Simulation summary

* TiN(111), with a full layer of O in the places of the next N, and H on one O in three, band of the symmetric Si-C stretch of CH3 bonded to Si (one mode per cell) at the reacting site after the step O-H* + SiMe3(NMe2) → O-SiMe3* + HNMe2, 0.9 nm² cell: GGA-PBEsol (remark: such values missed their lab check in r2SCAN+rVV10; an idealized termination; the product may have lower forms) harmonic vibrational frequency 617 cm^-1
* zinc-blende ZnSe (F-43m, cubic), H at an interstitial site (H_i), charge -1, C2v symmetry, local vibrational mode: the highest of 3, an asymmetric Zn-H-Zn stretch: PBEsol at r2SCAN's lattice (remark: the structure may be metastable in r2SCAN) vibrational wavenumber in the harmonic approximation using a cell with 64 sites and a single k point 1291 cm^-1
* Ru(0001) covered by a quarter monolayer of hcp-hollow O in a (2×2) structure, band of the antisymmetric Pt-C stretch of CH3 bonded to Pt (mixed with the skeletal bend at CH bonded to two C and Pt; 3 modes per cell) at the reacting site after the step Pt(MeCp)Me3 → C9H15Pt* + H* (Pt(MeCp)Me3 dissociates at a C-H bond of the ring's methyl), 1.0 nm² cell: GGA-PBEsol (remark: such values missed their lab check in r2SCAN+rVV10; the product may have lower forms) ω_harm (intensity-weighted mean) 512 cm^-1
* zinc-blende GaAs, Ga-site vacancy paired with a B substitutional on Ga (VGa–BGa), charge -1, Cs symmetry, local vibrational mode: the 2nd highest of 3: HSE06 at r2SCAN's lattice vibrational wavenumber in the harmonic approximation using a cell with 64 sites and a single k point 516 cm^-1
* zinc-blende AlAs (F-43m), interstitial H next to interstitial H, charge 0, nearly D2d symmetry, local vibrational mode: the 2nd highest of 3, mainly a rattling of the whole H2 molecule, 2-fold degenerate: PBEsol at r2SCAN's lattice vibrational wavenumber in the harmonic approximation using a cell with 64 sites and a single k point 702 cm^-1
* cubic BAs, H at an interstitial site paired with a Be substitutional on B (H_i–Be_B), charge 0, Cs symmetry, local vibrational mode: the 3rd highest of 5: HSE06 at r2SCAN's lattice (remark: may lie within the host's longitudinal optical band) vibrational wavenumber in the harmonic approximation using a cell with 64 sites and a single k point 761 cm^-1
* α-cristobalite SiO2(101) surface with 4.9 single silanol groups per nm², band of the O-H stretch of OH bonded to Si (one mode per cell) at the reacting site after the step Al-O-H* + HfCl4 → Al-O-HfCl3* + HCl (earlier: AlMe3 monomer binds at O-H and loses Me as CH4, then H2O replaces the grafted group's Me with OH, releasing CH4 (twice)), 1.6 nm² cell: r2SCAN+rVV10 (remark: such values missed their lab check in r2SCAN+rVV10; the product may have lower forms) harmonic vibrational frequency 3818 cm^-1, anharmonic wavenumber ν̃_anh (Morse approximation) 3632 cm^-1, harmonic wavenumber ν̃ of the deuterated analogue (D instead of H) 2780 cm^-1
* ZrSiO4 (I41/amd), Al on Si's site next to N on O's site, charge +3, C1 symmetry, local vibrational mode: the only one, mainly a stretch of O-N: PBEsol at r2SCAN's lattice (remark: its lab check passed, but had no case like this) harmonic frequency 1766 cm^-1
* amorphous InGaZnO4 slab bearing 6.9 OH per square nanometer of surface, band of the skeletal bend at Si bonded to two C, N and O (mixed with the skeletal bend at N bonded to two C and Si; In-O stretch of OH bonded to Ga and In; one mode per cell) at the reacting site before the step O-H* + O-SiMe2(NMe2)* → (O)2SiMe2* + HNMe2 (earlier: SiMe2(NMe2)2 binds at O-H and loses NMe2 as HNMe2), 1.2 nm² cell: r2SCAN+rVV10 (remark: such values missed their lab check in r2SCAN+rVV10; one small patch, and a learned potential made the glass; less sure, as it couples to atoms that were held) harmonic vibrational frequency 366 cm^-1, harmonic wavenumber ν̃ of the deuterated analogue (D instead of H) 326 cm^-1
* H–Si(100)(2×1) with one Si–H bond per dimer atom, band of the Si-H stretch of SiH bonded to three Si (5 modes per cell) at the reacting site before the step Si-H* + MoOCl4 → Si-MoOCl3* + HCl, 1.2 nm² cell: r2SCAN+rVV10 ω_harm (intensity-weighted mean) 2158 cm^-1, anharmonic wavenumber ν̃_anh (Morse approximation) 2077 cm^-1, harmonic wavenumber ν̃ of the deuterated analogue (D instead of H) 1552 cm^-1
* HfZrO4 (Pc, monoclinic), H at an interstitial site paired with a W substitutional on Hf (H_i–W_Hf), polar orthorhombic phase, Hf and Zr in alternate (001) planes, charge +1, C1 symmetry, local vibrational mode: the highest of 3, mainly a stretch of O-H: r2SCAN meta-GGA harmonic frequency 3562 cm^-1, wavenumber ν̃ in the harmonic approximation for ²H on the defect's H site 2591 cm^-1, harmonic LVM frequency with one ¹⁶O located 0.97 Å from the defect H replaced by ¹⁸O 3551 cm^-1
* bare Mo(110) surface, band of the antisymmetric deformation of CH3 bonded to N (the higher in wavenumber of 2 such; 2 modes per cell) at the reacting site before the step NMe2* + H* → HNMe2 (earlier: HNMe2 dissociates at a bond to H), 1.1 nm² cell: r2SCAN+rVV10 (remark: such values missed their lab check in r2SCAN+rVV10) ω_harm (intensity-weighted mean) 1476 cm^-1, harmonic wavenumber ν̃ of the deuterated analogue (D instead of H) 1068 cm^-1
* zinc-blende GaP (F-43m), Si on Ga's site next to Te on P's site, charge 0, C3v symmetry, local vibrational mode: the highest of 3, 2-fold degenerate: r2SCAN meta-GGA harmonic frequency 462 cm^-1, vibrational wavenumber in the harmonic approximation using a cell with 64 sites and a single k point 456 cm^-1, ω_harm (defect ²⁸Si → ³⁰Si) 455 cm^-1
* H–Ge(100)(2×1) with one Ge–H bond per dimer atom, band of the rock of CH3 bonded to N (mixed with the rock of CH3 bonded to C; the lower in wavenumber of 2 such; 2 modes per cell) at the reacting site after the step Ge-H* + Hf(NEtMe)4 → Ge-NEtMe* + HfH(NEtMe)3, 1.3 nm² cell: GGA-PBEsol (remark: the product may have lower forms) ω_harm (intensity-weighted mean) 1081 cm^-1
* OH-covered monoclinic HfO2(-111) (2.3 terminal OH nm⁻², 2.3 bridging OH nm⁻²), band of the bend of CH bonded to two C and Ru (mixed with the C-C stretch of CH bonded to two C and Ru; the 3rd highest in wavenumber of 4 such; 3 modes per cell) at the reacting site after the step O-H* + Ru(EtCp)(dmpd) → O-Ru(EtCp)* + Hdmpd (dmpd = 2,4-dimethylpentadienyl), 1.3 nm² cell: GGA-PBEsol (remark: such values missed their lab check in r2SCAN+rVV10; the product may have lower forms) ω_harm (intensity-weighted mean) 1001 cm^-1
* bare Ir(111) surface, band of the symmetric C-H stretch of CH2 bonded to two C (2 modes per cell) at the reacting site after the step Ru(EtCp)2 → C14H17Ru* + H* (Ru(EtCp)2 dissociates at a C-H bond of an ethyl's CH3), 1.0 nm² cell: rev-vdW-DF2 (remark: such values missed their lab check in r2SCAN+rVV10; the product may have lower forms) ω_harm (intensity-weighted mean) 2887 cm^-1
* sapphire (Al2O3), interstitial O paired with a Hf substitutional on Al (O_i–Hf_Al), charge +2, C1 symmetry, local vibrational mode: the only one, mainly a stretch of O-O: RPBE at r2SCAN's lattice (remark: its lab check passed, but had no case like this) harmonic frequency 1006 cm^-1
* wurtzite GaN (P63mc, hexagonal), Na substitutional on Ga (NaGa), charge -1, Cs but nearly C3v symmetry, local vibrational mode: the 3rd highest of 8, mostly of atoms other than the defect's Na: r2SCAN meta-GGA (remark: a nearby empty level may soften the modes too much; may lie within the host's longitudinal optical band) harmonic frequency 758 cm^-1
* β-Si3N4(0001) surface terminated with 6.0 OH and 6.0 NH per nm², band of the bend of NH bonded to two Si (mixed with the torsion of OH bonded to Si; the lower in wavenumber of 2 such; one mode per cell) at the reacting site before the step O-H* + Hf(NMe2)4 → O-Hf(NMe2)3* + HNMe2, 1.5 nm² cell: rev-vdW-DF2 (remark: such values missed their lab check in r2SCAN+rVV10) harmonic vibrational frequency 817 cm^-1
* rutile GeO2, O-site vacancy paired with a Si substitutional on Ge (VO–SiGe), charge 0, C2v symmetry, local vibrational mode: the highest of 2, mainly a stretch of O-Si: PBEsol at r2SCAN's lattice (remark: its lab check passed, but had no case like this) harmonic frequency 900 cm^-1
* wurtzite AlN (P63mc), Ge on Al's site next to interstitial H, charge 0, Cs symmetry, local vibrational mode: the 3rd highest of 3: RPBE at r2SCAN's lattice harmonic frequency 1327 cm^-1
* bare Au(111) surface, gain peak (mostly the antisymmetric deformation of CH3 bonded to N) in the infrared difference spectrum (after less before, reacting groups only, field normal to the surface, 20 cm-1 line width) of the step SiMe3(NMe2) → SiMe3* + NMe2*, 1.2 nm² cell: r2SCAN+rVV10 (remark: such values missed their lab check in r2SCAN+rVV10; the real surface's full reconstruction is left out; the product may have lower forms) harmonic vibrational frequency 1473 cm^-1
* β-Ga2O3 (C2/m), Be on Ga's site next to Cl on O's site, charge +2, at a 4-fold site of Ga and a 3-fold site of O, C1 symmetry, local vibrational mode: the highest of 2: HSE06 at r2SCAN's lattice (remark: its lab check passed, but had no case like this; the ground state's spin is unsure) harmonic frequency 896 cm^-1
* monoclinic ZrO2, N substitutional on O paired with a Ga substitutional on Zr (NO–GaZr), charge +3, at a 3-fold site of O, C1 symmetry, local vibrational mode: the highest of 2, mainly a stretch of O-N: PBEsol at r2SCAN's lattice (remark: its lab check passed, but had no case like this) harmonic frequency 1218 cm^-1
* hafnon (HfSiO4), Si-on-Hf antisite defect paired with a N substitutional on O (SiHf–NO), charge 0, Cs symmetry, local vibrational mode: the 3rd highest of 3, mostly of atoms other than the defect's Si and N, in a phonon gap: PBEsol at r2SCAN's lattice (remark: its lab check passed, but had no case like this; may depend on the cell's size and k-points; may lie within the host's longitudinal optical band) harmonic frequency 674 cm^-1
* rutile SnO2 (P42/mnm), N on O's site next to Zn on Sn's site, charge +3, C1 symmetry, local vibrational mode: the 2nd highest of 3, an asymmetric O-N-O stretch: PBEsol at r2SCAN's lattice (remark: its lab check passed, but had no case like this) harmonic frequency 1156 cm^-1
* diamond (C), H at an interstitial site paired with a monovacancy (H_i–V_C), charge -2, Cs symmetry, local vibrational mode: the 2nd highest of 2, a bend or wag of H across its bond to C: PBEsol at r2SCAN's lattice (remark: may depend on the cell's size and k-points) harmonic frequency 1399 cm^-1
* wurtzite ZnO (P63mc, hexagonal), Zn-site vacancy paired with a N substitutional on O (VZn–NO), charge +1, C1 symmetry, local vibrational mode: the 3rd highest of 3, in a phonon gap: PBEsol at r2SCAN's lattice (remark: its lab check passed, but had no case like this; the defect's name may not fit its relaxed structure) harmonic frequency 320 cm^-1
* Si0.5Ge0.5(100), with OH on each dimer's Si and H on its Ge, on alternate sides of the row, band of the antisymmetric deformation of CH3 bonded to N (12 modes per cell) at the reacting site after the step O-H* + Hf(NMe2)4 → O-Hf(NMe2)3* + HNMe2, 1.2 nm² cell: rev-vdW-DF2 (remark: one random arrangement of the alloy; the product may have lower forms) ω_harm (intensity-weighted mean) 1432 cm^-1